Simulation summary

BiTeI [#156], neutral bismuth monovacancy (V$_{\mathrm{Bi}}$), 27-atom cell | r2SCAN+D3(BJ) | average nearest-neighbor outward relaxation at the defect site 0.002 Å | maximum host-atom displacement 0.060 Å
gallium aluminum nitride (GaAlN$_{2}$) [#156], carbon dopant on a nitrogen site (C$_{\mathrm{N}}$) (site 5 of 6), 16.7% C | PBE | a 3.177 Å | length of lattice vector c 15.81 Å | ⟨d$_{NN}$⟩ (dopant site, 4-fold coordination) 2.020 Å | change in average atomic volume 2.852 %
In$_{4}$SbPAs$_{2}$ [#6] | HSEsol (remark: doubtful: the step to a band edge, which was taken from another method's bands, may not hold here) | calculated band gap 0.00 eV
ruthenium manganese oxide (Ru$_{3}$MnO$_{8}$) [#12], neutral hydrogen interstitial (H$_{\mathrm{i}}$), 24-atom cell, from the pure elements | BLYP (remark: doubtful: it includes the strain energy of another functional's geometry) | formation energy E$_{f}$ -0.12 eV